{"formula": "In3AuBa(100) surface", "sg": "I4mm, tetragonal", "case": "7.1 Å film", "xc": "DFT (PBEsol)", "remark": "doubtful", "N(E) within ~0.2 eV of EF [states/eV per atom]": 0.534}
{"formula": "InPdCa2(110) surface", "sg": "P4/mmm, tetragonal", "case": "9.9 Å film", "xc": "DFT-LDA", "N(E) within ~0.2 eV of EF [states/eV per atom]": 0.511}
{"formula": "Mg2BaLi2Si2", "sg": "R-3m, rhombohedral", "xc": "HSE06 hybrid DFT", "N(E) within ~0.2 eV of EF [states/eV per atom]": 0.045}
{"formula": "VMo2CrN4", "sg": "P-6m2", "case": "(11-20) surface, 5.5 Å film", "xc": "r2SCAN+rVV10", "N(E) within ~0.2 eV of EF [states/eV per atom]": 0.604}
{"formula": "AgW7(100) surface", "sg": "Cmmm, orthorhombic", "case": "7.9 Å film", "xc": "HSE06 hybrid DFT", "N(E) within ~0.2 eV of EF [states/eV per atom]": 0.552}
{"formula": "NiAu4", "sg": "I4/m", "xc": "WC", "N(E) within ~0.2 eV of EF [states/eV per atom]": 0.495}
{"formula": "Hf2STe3", "sg": "C2/m, monoclinic", "case": "two-dimensional crystal, 3 layers", "xc": "r2SCAN+D3(BJ)", "N(E) within ~0.2 eV of EF [states/eV per atom]": 0.131}
{"formula": "AgMgF4(001) surface", "sg": "P21/c, monoclinic", "case": "13.5 Å film", "xc": "r2SCAN+SOC", "N(E) within ~0.2 eV of EF [states/eV per atom]": 0.573}
{"formula": "GaCu2Ca2(010) surface", "sg": "C2/c, monoclinic", "case": "5.6 Å film", "xc": "r2SCAN meta-GGA", "N(E) within ~0.2 eV of EF [states/eV per atom]": 0.640}
{"formula": "W4NbS5Se5", "sg": "Cm, monoclinic", "case": "two-dimensional crystal, 2 layers", "xc": "rev-vdW-DF2", "remark": "doubtful: the average over energy may be far from the value at the Fermi level itself, and can even change the other way", "N(E) within ~0.2 eV of EF [states/eV per atom]": 0.298}
{"formula": "ScTi2N2", "sg": "Immm", "case": "(010) surface, 4.1 Å film", "xc": "DFT (PBEsol)", "N(E) within ~0.2 eV of EF [states/eV per atom]": 0.707}
{"formula": "Au3TiMg2(110) surface", "sg": "P4/mmm, tetragonal", "case": "4.5 Å film", "xc": "r2SCAN meta-GGA", "N(E) within ~0.2 eV of EF [states/eV per atom]": 0.621, "degree of spin polarisation around EF [%]": 6.30, "largest single-site spin moment (m_max) [μ_B]": 1.372}
{"formula": "ReOF2", "sg": "C2/m, monoclinic", "case": "two-dimensional crystal, 1 layer", "xc": "r2SCAN meta-GGA", "N(E) within ~0.2 eV of EF [states/eV per atom]": 0.178}
{"formula": "magnesium silicide(10-10) surface", "sg": "P-62m, hexagonal", "case": "18.2 Å film", "xc": "DFT-LDA", "N(E) within ~0.2 eV of EF [states/eV per atom]": 0.215}
{"formula": "Zr6B2CS3(100) surface", "sg": "C2/m, monoclinic", "case": "15.0 Å film", "xc": "r2SCAN+SOC", "N(E) within ~0.2 eV of EF [states/eV per atom]": 0.282}
{"formula": "SnCo4Sc5", "sg": "P4/mmm, tetragonal", "xc": "HSE06 hybrid DFT", "N(E) within ~0.2 eV of EF [states/eV per atom]": 0.309}
{"formula": "PtCe(110) surface", "sg": "Cmcm, orthorhombic", "case": "7.2 Å film", "xc": "DFT (PBEsol)", "N(E) within ~0.2 eV of EF [states/eV per atom]": 4.043, "degree of spin polarisation around EF [%]": 64.51, "largest single-site spin moment (m_max) [μ_B]": 0.937}
{"formula": "HfV2P", "sg": "Cmcm", "xc": "HSE06 hybrid DFT", "N(E) within ~0.2 eV of EF [states/eV per atom]": 0.344}
{"formula": "hcp tin(10-10) surface", "case": "11.7 Å film", "xc": "HSE03+SOC", "remark": "doubtful", "N(E) within ~0.2 eV of EF [states/eV per atom]": 0.553}
{"formula": "AlZnCuNi", "sg": "P4mm, tetragonal", "xc": "HISS", "N(E) within ~0.2 eV of EF [states/eV per atom]": 0.244, "Fermi-surface average of vF [10⁵ m/s]": 11.71}
{"formula": "NiIrSe4", "sg": "C2/m, monoclinic", "case": "two-dimensional crystal, 3 layers", "xc": "HSEsol", "N(E) within ~0.2 eV of EF [states/eV per atom]": 0.392}
{"formula": "Nb8Ge", "sg": "Fmmm", "xc": "HSE06 hybrid DFT", "N(E) within ~0.2 eV of EF [states/eV per atom]": 0.715}
{"formula": "Mg3Ir2Ag", "case": "(110) film, about 11 Å thick (on the ordered crystal's own axes), with Cu for the outermost Ag", "xc": "r2SCAN meta-GGA", "N(E) within ~0.2 eV of EF [states/eV per atom]": 0.381}
{"formula": "Ni2YGe", "case": "(10-10) surface slab, about 10 Å thick (on the ordered crystal's own axes), with Au for the outermost Ni", "xc": "DFT (PBEsol)", "N(E) within ~0.2 eV of EF [states/eV per atom]": 0.654}